clean Pd(111) surface, surface Pd atom (bonded to 9 Pd, and to Mg of the adsorbate; level with the adsorbate-free surface's top heavy atom; one of 3 alike) beside reacted MgCp2 (split into C5H5Mg (on Pd) and C5H5 (on Pd)), surface concentration Γ = 0.95 nm⁻² by RPBE ΔSCF on r²SCAN+rVV10 geometries (remark: its lab check passed, but had no case like this; other products may be lower) → Pd 3d5/2 binding energy (referenced to the Fermi level, calibrated to one measured line) 335.10 eV, Pd 3d5/2 relative binding energy (substrate line set to zero) 0.02 eV
gaseous MoCl4(NMe2), name: tetrachloro(dimethylamido)molybdenum by binary-encounter-Bethe (BEB) theory on G0W0 levels//ωB97X-D3(BJ) (remark: not checked against measurements) → total ionisation cross section σ_ion for 10 eV electrons 0.0755 Å², total ionisation cross section σ_ion for 12 eV electrons 1.01 Å², total ionisation cross section σ_ion for 15 eV electrons 4.54 Å², total ionisation cross section σ_ion for 20 eV electrons 11.0 Å², total ionisation cross section σ_ion for 30 eV electrons 19.7 Å², total ionisation cross section σ_ion for 50 eV electrons 26.4 Å²
gaseous VO(NH2)3, name: triamidooxovanadium by G0W0@ωB97X-D3(BJ)//ωB97X-D3(BJ) (remark: not checked against measurements) → binding energy of the occupied level numbered 7 from the HOMO, degenerate sets counted once 16.4 eV, binding energy of the occupied level numbered 8 from the HOMO, degenerate sets counted once 25.9 eV, binding energy of the occupied level numbered 9 from the HOMO, degenerate sets counted once 27.4 eV
monoclinic ZrO2 (P21/c), C on O's site next to Sr on Zr's site, charge +1, spin 1/2, on the O site with 3 Zr at a mean 2.09 Å, about C1 symmetry, nucleus: Sr with 6 O at 2.31 to 2.44 Å and 1 C at 2.54 Å, part of the defect, 2.54 Å from the atom with the most spin by DD-PBE0 on HSE06 geometries (remark: this charge is never the stable one; the isotropic part lacks core polarization) → a_iso(⁸⁷Sr) 2.31 MHz, axial hyperfine constant b(⁸⁷Sr) (with A∥ = a + 2b) -0.96 MHz
SiH3SiH2_ad → SiH3_ad + SiH2_ad on O-precovered Mo3Si(110) (Si-term., 5.9 O_ad/nm²), 1.35 nm² of surface per periodic cell by harmonic transition-state theory on rev-vdW-DF2 (remark: this method missed its lab check on clean surfaces' barriers; the layer rearranges into a higher form than its reference, and a lower one may exist; an adsorbate has partly split) → log10 of the forward rate constant in s⁻¹ at 200 °C 8.8, log10 of the forward rate constant in s⁻¹ at 300 °C 9.6, log10 of the forward rate constant in s⁻¹ at 400 °C 10.1
amorphous In-Ga-O with In:Ga = 3:1, O atom (bonded to 2 In and 2 Ga; 3.24 Å from the defect) at an O vacancy holding one H (charge +1; as H on metal; the missing O was bonded to 3 In and 1 Ga; nearest metals In at 2.1 Å, Ga at 2.2 Å, In at 2.2 Å, In at 2.5 Å and In at 3.4 Å) by r2SCAN (remark: not checked against measurements; a learned potential made the glass; without the cell's charged background, about 0.2 eV higher per unit of positive charge; with the core hole its sign may differ) → initial-state oxygen 1s core-electron binding energy minus its mean value in the film without defects -0.18 eV, O 1s BE shift (initial state only, same atom, defective minus pristine) 0.21 eV
amorphous Ga-Zn-O with Ga:Zn = 5:1, O atom (neighbours Ga at 1.79 Å (which has 4 O), Zn at 1.94 Å (5 O), Ga at 1.97 Å (6 O)), quenched structure 3, no defects, broadening of 1 eV, energy axis shifted so the ZnO peak matches experiment by LAK with a full core hole on r²SCAN geometries (remark: not checked against measurements; a learned potential made the glass) → O K-edge absorption intensity at the top of peak 1 of 5 (as a cross section) 1.07 Mb, σ_abs at O K-edge peak 2 of 5 0.82 Mb, photoabsorption cross-section σ at the 3rd of 5 O K-edge peaks 0.58 Mb, oxygen K-edge X-ray absorption cross section at peak 4 of 5 0.50 Mb, oxygen K-edge X-ray absorption cross section at peak 5 of 5 0.45 Mb
HfO2, O PKA, monoclinic baddeleyite, a < b < c, β = 99°, PKA coordinated by 3 Hf, 192-atom supercell at 0 K, recoil direction about 3° from [010] and 40° from the direction to a bonded neighbor, impact parameter 1.2 Å to the O atom 2.5 Å ahead, single trajectory at a PKA energy of 22.6 eV by PBEsol on r²SCAN geometries (remark: not checked against measurements) → maximum potential energy along the trajectory relative to the perfect crystal 14.88 eV
amorphous In-Ga-O with In:Ga = 2:1, O atom (bonded to 1 In and 2 Ga; to 2 In and 2 Ga without the defect; 3.93 Å from the defect) at interstitial H (charge -1; as a hydroxyl; nearest metals Ga at 2.5 Å, In at 2.6 Å, In at 2.7 Å, Ga at 2.8 Å and In at 3.5 Å) by r2SCAN (remark: not checked against measurements; a learned potential made the glass; it may ionize in a larger cell; metals trap two of the electrons, and in HSE06 such forms are almost never as stable as charge +1; without the cell's charged background, about 0.2 eV higher per unit of positive charge; with the core hole its sign may differ) → initial-state oxygen 1s core-electron binding energy minus its mean value in the film without defects -0.16 eV, O 1s BE shift (initial state only, same atom, defective minus pristine) -0.09 eV
interstitial O at the coincidence interface of RuAl(110) with O-terminated α-quartz SiO2(0001), one solute atom per 1.26 nm², matched at 10:6 surface cells, rotated by 0°, SiO2 strained by 1.1% and -1% by r2SCAN (remark: not checked against measurements; an idealized interface, with no sites tried inside the SiO2; the partner has distorted; may not be fully relaxed; the host has moments that may be an artifact; the interface was relaxed in a higher electronic state; the conductor would break within itself first; the fracture surfaces are metastable; the bare oxygen-rich face may have a lower form) → free-surface segregation energy (interstitial, bulk RuAl reference, solute on the RuAl fracture face, negative = binding) -4.08 eV
amorphous Ga-Zn-O with Ga:Zn = 1:1, Ga atom (bonded to 4 O; 3.17 Å from the defect) at interstitial H (charge +1; as a hydroxyl; nearest metals Ga at 2.4 Å, Zn at 2.6 Å, Zn at 2.9 Å, Ga at 3.2 Å and Zn at 3.2 Å) by r2SCAN (remark: not checked against measurements; a learned potential made the glass; includes a lasting rearrangement of the glass; without the cell's charged background, about 0.2 eV higher per unit of positive charge; with the core hole its sign may differ) → initial-state gallium 1s core-electron binding energy minus its mean value in the film without defects 0.18 eV, Ga 1s BE shift (initial state only, same atom, defective minus pristine) -0.27 eV
gaseous RuOF2, name: difluorooxoruthenium by G0W0@ωB97X-D3(BJ)//ωB97X-D3(BJ) (remark: not checked against measurements) → binding energy of the occupied level numbered 1 from the HOMO, degenerate sets counted once 10.6 eV, binding energy of the occupied level numbered 2 from the HOMO, degenerate sets counted once 10.8 eV, binding energy of the occupied level numbered 3 from the HOMO, degenerate sets counted once 14.4 eV, binding energy of the occupied level numbered 4 from the HOMO, degenerate sets counted once 14.8 eV, binding energy of the occupied level numbered 5 from the HOMO, degenerate sets counted once 15.3 eV, binding energy of the occupied level numbered 6 from the HOMO, degenerate sets counted once 15.9 eV
free-standing wurtzite (P6_3mc) GaN(0001) slab with 7 cation layers, 2×2 cell, 3 OH⁻ on the positive face and 3 H⁺ on the negative face, 1 Y substituting Ga per 35 Å² cell, dopants in the outermost cation layer of the positive face by r²SCAN on r²SCAN+rVV10 geometries (remark: not checked against measurements; sensitive to the arrangement of H) → doping-induced change in the vacuum level difference (positive polar surface minus negative polar surface) -0.01 eV
reaction NiCp2* → Ni(Cp)* + (Cp)* on Ni/Si-terminated NiSi(010) (axes b < a < c) by harmonic transition-state theory on RPBE//rev-vdW-DF2 (remark: the path may rise further; may include a sideways shift of the top layer, which this method favours; only an estimate, as no saddle converged) → log10 of the forward rate constant in s⁻¹ at 200 °C -3.8, log10 of the forward rate constant in s⁻¹ at 300 °C -1.0, log10 of the forward rate constant in s⁻¹ at 400 °C 1.0, log10 of the reverse rate constant in s⁻¹ at 300 °C, per site at unit coverages -13.6, log10 of the probability of reaction per surface impingement from the gas at 300 °C -12.4
reaction Al(EtCp)(CH3)2* → Al(EtCp)(CH3)* + CH3* on Al/Ni-terminated NiAl(110) by harmonic transition-state theory on rev-vdW-DF2 (remark: this method missed its lab check on barriers; an adsorbate's ring lies on the surface, and has nearly left its metal) → log10 of the forward rate constant in s⁻¹ at 200 °C 10.9, log10 of the forward rate constant in s⁻¹ at 300 °C 11.3, log10 of the forward rate constant in s⁻¹ at 400 °C 11.6
p(2×2) asymmetric-dimer reconstruction of clean Si(100), C atom (bonded to N and 2 C; one of 2 alike) of intact adsorbed benzotriazole, surface concentration Γ = 0.85 nm⁻² by r²SCAN ΔSCF on r²SCAN+rVV10 geometries (remark: not checked against measurements) → initial-state part of the C 1s shift (relative to C bonded to N and 2 C in gaseous benzotriazole, a mean over 2 such atoms) 1.81 eV
hexagonal La2O3 (No. 164), Sn incorporated on the La sublattice (SnLa), charge 0, spin 1/2, about C3v symmetry, nucleus: La with 7 O at 2.38 to 2.76 Å, 5.33 Å from the atom with the most spin, mean of 3 alike by PBEsol on HSE06 geometries (remark: this charge is never the stable one; the isotropic part lacks core polarization) → isotropic HFCC for lanthanum-139 12.1 MHz, ¹³⁹La dipolar hyperfine term A_dip (A∥ = A_iso + 2A_dip) 0.25 MHz
interstitial H near the interface of orthorhombic Hf0.5Zr0.5O2(100) on amorphous Al2O3, 0.2 Å into the orthorhombic Hf0.5Zr0.5O2 from interface 2, bonded to 1 O at charge +1, bonded to 1 Al at charge -1, Fermi level at the VBM of orthorhombic Hf0.5Zr0.5O2, against H2 molecules by HISS (remark: one site in one model; its depth differs with its charge; not checked against measurements) → defect formation energy in charge state -1 5.29 eV
amorphous In-Ga-Zn oxide (In:Ga:Zn = 5:1:3), O atom (neighbours Zn at 1.99 Å (which has 4 O), In at 2.21 Å (5 O), In at 2.26 Å (6 O), In at 2.35 Å (6 O)), defect-free, quenched sample 6, 1 eV broadening, energy scale calibrated to ZnO's measured peak by r²SCAN with a full core hole (remark: not checked against measurements; a learned potential made the glass) → O K-edge absorption intensity at the top of peak 1 of 3 (as a cross section) 1.09 Mb, σ_abs at O K-edge peak 2 of 3 0.76 Mb, photoabsorption cross-section σ at the 3rd of 3 O K-edge peaks 0.39 Mb
dissociation of adsorbed Al(CH3)2Cl into Al(CH3)2* and Cl* on Al-terminated Al3Ti(110) bearing 3.6 CH3CH(CH3)O per nm², 1.4 nm² of surface per periodic cell by RPBE//rev-vdW-DF2 (remark: the saddle has no imaginary mode on a rigid slab; the layer rearranges into a higher form than its reference, and a lower one may exist; it binds differently on the clean surface; the clean surface's value is doubtful) → TS energy shift, covered minus clean surface, gas-referenced 1.62 eV
the reaction Ir(acac)(CO)2* → Ir(CH3C(O)CC(CH3)O)(CO)2* + H* on Ir(211) precovered with 7.7 O per nm², 1.82 nm² cell, acac: acetylacetonate by harmonic transition-state theory on RPBE//rev-vdW-DF2 (remark: may be too fast, as any rise to the separated fragments isn't counted) → log10 of the unblocked reaction probability per gas-surface encounter at 300 °C (no blocking by the layer) -30.7
GaN, complex of P incorporated on the N sublattice and P incorporated on the N sublattice (PN–PN), charge +2, Cs symmetry, local vibrational mode: the highest of 4, mainly a stretch of Ga-P, in a phonon gap by RPBE at r²SCAN's lattice (remark: its lab check passed, but had no case like this) → ν_harm 474 cm^-1
a single Ni adatom at a close-packed step of Ag(100) by transition-state theory on PBEsol with r²SCAN+rVV10's prefactor (remark: the same calculation in r2SCAN+rVV10 missed its lab check on barriers; the adatom is metastable, as it's lower once it enters or rearranges the surface; functionals disagree on its spin) → jump rate per path parallel to the step at its foot, 25 °C 570 s⁻¹, jump rate per path parallel to the step at its foot, 100 °C 55000 s⁻¹, jump rate per path parallel to the step at its foot, 250 °C 1e+07 s⁻¹, jump rate per path parallel to the step at its foot, 400 °C 1.8e+08 s⁻¹
α-cristobalite SiO2(101) with a single-silanol density of 4.9 nm⁻², band of the O-H stretch of OH bonded to Si (one mode per cell) at the reacting site before the step Zn-O-H* + HfCl4 → Zn-O-HfCl3* + HCl (earlier: ZnMe2 binds at O-H and loses Me as CH4, then H2O replaces the grafted group's Me with OH, releasing CH4), cell covering 1.6 square nanometres by rev-vdW-DF2 → bond length averaged over the stretching bonds 0.975 angstrom
amorphous Ga-Zn-O with Ga:Zn = 1:5, O atom (neighbours Zn at 1.85 Å (which has 3 O), Zn at 1.94 Å (4 O), Zn at 1.95 Å (4 O)), quenched structure 1, no defects, broadening of 1 eV, energy axis shifted so the ZnO peak matches experiment by LAK with a full core hole on r²SCAN geometries (remark: such values missed their lab check; a learned potential made the glass) → O K-edge NEXAFS peak position (5th of 5) 547.0 eV
Sn-doped rutile GeO2 (P42/mnm) with 4.17% of the Ge sites substituted (1.5×10²¹ cm⁻³), periodic array of neutral dopants, at the undoped r2SCAN lattice, site symmetry mmm by r2SCAN (remark: not checked against measurements) → ⟨dNN⟩ around Sn 2.005 angstrom, smallest interatomic separation between Sn and its nearest neighbors (NN) 2.003 angstrom, max. Sn NN distance 2.009 angstrom, distance of Sn from the ideal lattice position 0.00 angstrom, mean undoped-host bond length at the substitution site 1.888 angstrom
transition state of the gas-phase protolysis Ni(EtCp)2 + N2H4 → Ni(NH2NH)(EtCp) + EtCpH, singlet path; EtCpH: 1-ethylcyclopentadiene by ωB97X-D3(BJ) → imag. freq. (abs. value) 912 cm^-1, net Hirshfeld charge on the first reactant moiety 0.03 e
nitrogen incorporated in place of oxygen in an amorphous In-Zn-O network (In-to-Zn ratio of 5 to 1), site: O, original bonds: O–In 2.04 Å, O–In 2.07 Å, O–In 2.11 Å by HSE06 (relaxed in HSE06) (remark: a learned potential made the glass; not checked against measurements, and a related check on crystals missed; one site in one model; includes a lasting rearrangement of the glass) → E_CBM - E(0/-) -0.05 eV, E(+/-) - E_VBM 1.96 eV, E(0/-) - E_VBM 1.95 eV
homogeneous gas-phase protolytic reaction between GaHF2 and H2 producing GaH2F and HF by ωB97X-D3(BJ) → ΔS‡ (298 K, 1 bar, singlet path, vs. separated reactants) -109.8 J/(mol K), vibrational zero-point component of Δ‡H on the singlet PES referenced to the separated reactants 10.8 kJ mol⁻¹
Al2O3, Al PKA, corundum structure, PKA coordinated by 6 O, 190-atom supercell, T = 0 K, recoil direction about 3° from [000-1] and 61° from the direction to a bonded neighbor, impact parameter 0.2 Å with the Al atom 3.8 Å ahead by r²SCAN molecular dynamics → highest kinetic energy reached by any atom except the primary knock-on atom after a recoil of 35.7 eV 11.5 eV, highest kinetic energy reached by any atom except the primary knock-on atom after a recoil of 42.8 eV 17.2 eV, highest kinetic energy reached by any atom except the primary knock-on atom after a recoil of 51.4 eV 24.7 eV, highest kinetic energy reached by any atom except the primary knock-on atom after a recoil of 56.3 eV 29.0 eV, highest kinetic energy reached by any atom except the primary knock-on atom after a recoil of 61.6 eV 33.7 eV
glassy In2O3, In atom (bonded to 4 O; to 5 O without the defect; 2.30 Å from the defect) at an O vacancy (charge 0; the missing O was bonded to 4 In; nearest metals In at 1.9 Å, In at 2.1 Å, In at 2.3 Å, In at 2.8 Å and In at 3.9 Å) by r2SCAN (remark: such values missed their lab check, which had only other elements; a learned potential made the glass; the structure isn't a minimum in HSE06; it may ionize in a larger cell) → ¹¹⁵In nuclear quadrupole coupling constant (C_Q) -224 MHz, asymmetry ηQ of the quadrupole coupling tensor 0.03
amorphous oxide with a metal composition of In:Ga:Zn = 3:2:1, O atom (neighbours Ga at 1.83 Å (which has 4 O), Zn at 1.94 Å (4 O), In at 2.35 Å (6 O), In at 2.50 Å (6 O); 2.53 Å from the defect) at an O vacancy (charge +2; the missing O was bonded to 2 In and 1 Ga; nearest metals Ga at 2.3 Å, In at 2.5 Å, In at 2.6 Å, Zn at 2.9 Å and In at 3.1 Å), 1 eV smearing, energy calibration from the experimental ZnO peak position by r²SCAN with a full core hole (remark: such values missed their lab check; a learned potential made the glass) → O K-edge onset energy (σ = 0.25 Mb) 532.01 eV, center of gravity of the O K-edge absorption from 528 to 548 eV 538.39 eV, X-ray absorption peak energy Ep (O K edge, 1st of 2 peaks) 534.0 eV, photon energy of O K-edge absorption peak 2 of 2 546.4 eV